DFT results

r²SCAN run on ZnWO4 (P2/c), As substituting for W, 1 in 4 finished: net spin moment of the cell = 1 μB, largest spin moment on one atom = 0.252 μB